{"compound": "low-density amorphous structure of InGaZnO4 at 5.24 grams per cubic centimetre", "system": "Zn atom (bonded to 4 O; 2.76 Å from the defect) at an O vacancy (charge +2; the missing O was bonded to 3 In and 1 Zn; nearest metals In at 2.4 Å, In at 2.6 Å, Zn at 2.8 Å, In at 3.2 Å and Zn at 3.3 Å)", "method": "r2SCAN", "remark": "such values missed their lab check; a learned potential made the glass; includes a lasting rearrangement of the glass", "electric quadrupole interaction constant C_Q(⁶⁷Zn) [MHz]": 27.0, "quadrupole asymmetry parameter η": 0.72}
{"compound": "amorphous InGaZnO_x (In/Ga/Zn molar ratio 2/2/1)", "system": "Zn atom (bonded to 4 O at 1.99 to 2.05 Å), pristine, quenched model 7", "method": "r²SCAN with semicore states", "remark": "such values missed their lab check; a learned potential made the glass", "electric quadrupole interaction constant C_Q(⁶⁷Zn) [MHz]": 12.9}
{"compound": "amorphous InGaZnO_x (In/Ga/Zn molar ratio 4/2/3)", "system": "Zn atom (bonded to 5 O; to 4 O without the defect; 3.87 Å from the defect) at interstitial H (charge -1; as H on metal; nearest metals In at 1.8 Å, Ga at 2.3 Å, Ga at 2.7 Å, Zn at 2.8 Å and Zn at 3.0 Å)", "method": "r2SCAN", "remark": "such values missed their lab check; a learned potential made the glass; usually not the lowest form at this charge", "electric quadrupole interaction constant C_Q(⁶⁷Zn) [MHz]": 26.9, "quadrupole asymmetry parameter η": 0.08}
{"compound": "amorphous In-Zn oxide (In:Zn = 1:3)", "system": "Zn atom (bonded to 4 O; 2.96 Å from the defect) at interstitial H (charge -1; as H on metal; nearest metals Zn at 1.8 Å, Zn at 1.9 Å, In at 2.1 Å, Zn at 2.9 Å and Zn at 3.0 Å)", "method": "LAK on r²SCAN geometries", "remark": "such values missed their lab check; a learned potential made the glass; usually not the lowest form at this charge", "electric quadrupole interaction constant C_Q(⁶⁷Zn) [MHz]": -27.1}
{"compound": "amorphous In-Ga-Zn oxide (In:Ga:Zn = 1:1:4)", "system": "Zn atom (bonded to 3 O; to 4 O without the defect; 1.72 Å from the defect) at an O vacancy (charge 0; the missing O was bonded to 1 In and 3 Zn; nearest metals Zn at 1.5 Å, Zn at 1.7 Å, In at 1.9 Å, Zn at 2.5 Å and Zn at 3.6 Å)", "method": "HSE06 on r²SCAN geometries", "remark": "such values missed their lab check; a learned potential made the glass", "electric quadrupole interaction constant C_Q(⁶⁷Zn) [MHz]": 14.4}
{"compound": "amorphous InGaZnO_x (In/Ga/Zn molar ratio 1/2/1)", "system": "Zn atom (bonded to 4 O; 3.43 Å from the defect) at interstitial H (charge +1; as a hydroxyl; nearest metals Ga at 2.5 Å, Ga at 2.5 Å, In at 2.6 Å, Ga at 2.9 Å and Ga at 3.3 Å)", "method": "r2SCAN", "remark": "such values missed their lab check; a learned potential made the glass", "electric quadrupole interaction constant C_Q(⁶⁷Zn) [MHz]": 19.8, "quadrupole asymmetry parameter η": 0.29}
{"compound": "non-crystalline Ga-Zn oxide of metal composition Ga:Zn = 1:1", "system": "Zn atom (with a share of the trapped electrons; neighbours O at 1.93, 2.08 and 2.14 Å; nearest metal Ga at 2.41 Å; 3.67 Å from the defect) at interstitial H (charge -1; as a hydroxyl; nearest metals Ga at 2.4 Å, Zn at 2.4 Å, Ga at 2.7 Å, Ga at 2.8 Å and Ga at 2.8 Å)", "method": "HSE06 on r²SCAN geometries", "remark": "such values missed their lab check; a learned potential made the glass; metals trap two of the electrons, and in HSE06 such forms are almost never as stable as charge +1; includes a lasting rearrangement of the glass", "electric quadrupole interaction constant C_Q(⁶⁷Zn) [MHz]": -20.7, "quadrupole asymmetry parameter η": 0.46}
{"compound": "amorphous InGaZnO_x (In/Ga/Zn molar ratio 5/1/6)", "system": "Zn atom (bonded to 4 O; 3.49 Å from the defect) at interstitial H (charge +1; as a hydroxyl; nearest metals In at 2.6 Å, In at 2.6 Å, In at 2.7 Å, In at 2.8 Å and Zn at 3.5 Å)", "method": "HSE06 on r²SCAN geometries", "remark": "such values missed their lab check; a learned potential made the glass; includes a lasting rearrangement of the glass", "electric quadrupole interaction constant C_Q(⁶⁷Zn) [MHz]": 21.2}
{"compound": "amorphous In-Ga-Zn oxide (In:Ga:Zn = 1:3:6)", "system": "Zn atom (bonded to 4 O; 3.46 Å from the defect) at an O vacancy holding two H (charge 0; as two H on metals; the missing O was bonded to 1 In, 1 Ga and 1 Zn; nearest metals Ga at 2.2 Å, Zn at 2.2 Å, In at 2.3 Å, Zn at 3.3 Å and Zn at 3.5 Å)", "method": "r2SCAN", "remark": "such values missed their lab check; a learned potential made the glass", "electric quadrupole interaction constant C_Q(⁶⁷Zn) [MHz]": -18.5, "quadrupole asymmetry parameter η": 0.33}
{"compound": "amorphous InGaZnO_x (In/Ga/Zn molar ratio 2/1/1)", "system": "Zn atom (bonded to 4 O; 3.22 Å from the defect) at an O vacancy holding two H (charge +2; as one H on metal and a hydroxyl; the missing O was bonded to 2 In and 2 Zn; nearest metals Zn at 1.9 Å, In at 2.2 Å, In at 2.2 Å, Zn at 2.6 Å and Zn at 3.5 Å)", "method": "r2SCAN", "remark": "such values missed their lab check; a learned potential made the glass", "electric quadrupole interaction constant C_Q(⁶⁷Zn) [MHz]": 14.1, "quadrupole asymmetry parameter η": 0.72}
{"compound": "non-crystalline Ga-Zn oxide of metal composition Ga:Zn = 1:5", "system": "Zn atom (bonded to 4 O; 3.87 Å from the defect) at an O vacancy holding one H (charge +1; as H on metal; the missing O was bonded to 4 Zn; nearest metals Zn at 1.8 Å, Zn at 1.9 Å, Zn at 1.9 Å, Zn at 2.7 Å and Ga at 3.8 Å)", "method": "LAK on r²SCAN geometries", "remark": "such values missed their lab check; a learned potential made the glass", "electric quadrupole interaction constant C_Q(⁶⁷Zn) [MHz]": 22.2}
{"compound": "non-crystalline In-Zn oxide of metal composition In:Zn = 1:1", "system": "Zn atom (bonded to 3 O and 1 H; to 4 O without the defect; 1.78 Å from the defect) at an O vacancy holding one H (charge -1; as H on metal; the missing O was bonded to 2 In and 1 Zn; nearest metals In at 1.6 Å, In at 1.8 Å, Zn at 2.3 Å, In at 3.2 Å and In at 3.3 Å)", "method": "HSE06 on r²SCAN geometries", "remark": "such values missed their lab check; a learned potential made the glass; the structure isn't a minimum in HSE06; it may ionize in a larger cell; metals trap two of the electrons, and in HSE06 such forms are almost never as stable as charge +1", "electric quadrupole interaction constant C_Q(⁶⁷Zn) [MHz]": 30.6}
{"compound": "amorphous InGaZnO_x (In/Ga/Zn molar ratio 1/1/2)", "system": "Zn atom (bonded to 4 O at 1.92 to 2.06 Å), pristine, quenched model 5", "method": "r²SCAN with semicore states", "remark": "such values missed their lab check; a learned potential made the glass", "electric quadrupole interaction constant C_Q(⁶⁷Zn) [MHz]": 30.1}
{"compound": "amorphous InGaZnO_x (In/Ga/Zn molar ratio 5/1/3)", "system": "Zn atom (bonded to 4 O; 2.71 Å from the defect) at an O vacancy holding two H (charge +2; as one H on metal and a hydroxyl; the missing O was bonded to 3 In and 1 Zn; nearest metals In at 2.1 Å, In at 2.1 Å, In at 2.6 Å, Zn at 2.7 Å and In at 3.6 Å)", "method": "HSE06 on r²SCAN geometries", "remark": "such values missed their lab check; a learned potential made the glass; includes a lasting rearrangement of the glass", "electric quadrupole interaction constant C_Q(⁶⁷Zn) [MHz]": -25.0}
{"compound": "amorphous In-Ga-Zn oxide (In:Ga:Zn = 1:3:2)", "system": "Zn atom (bonded to 4 O; to 5 O without the defect; 2.32 Å from the defect) at an O vacancy holding two H (charge 0; as two H on metals; the missing O was bonded to 1 In, 1 Ga and 2 Zn; nearest metals Zn at 1.7 Å, Ga at 1.9 Å, Zn at 2.3 Å, In at 2.4 Å and Zn at 3.5 Å)", "method": "HSE06 on r²SCAN geometries", "remark": "such values missed their lab check; a learned potential made the glass", "electric quadrupole interaction constant C_Q(⁶⁷Zn) [MHz]": 27.6}
{"compound": "amorphous In-Zn oxide (In:Zn = 1:5)", "system": "Zn atom (with a share of the trapped electrons; neighbours O at 1.95, 1.97 and 1.99 Å; nearest metal Zn at 2.63 Å; 2.49 Å from the defect) at interstitial H (charge -1; as a hydroxyl; nearest metals Zn at 2.4 Å, Zn at 2.5 Å, Zn at 2.5 Å, Zn at 2.6 Å and Zn at 2.7 Å)", "method": "LAK on r²SCAN geometries", "remark": "such values missed their lab check; a learned potential made the glass; metals trap two of the electrons, and in HSE06 such forms are almost never as stable as charge +1; includes a lasting rearrangement of the glass; the sign means little, as η is near 1", "electric quadrupole interaction constant C_Q(⁶⁷Zn) [MHz]": 7.8, "quadrupole asymmetry parameter η": 0.89}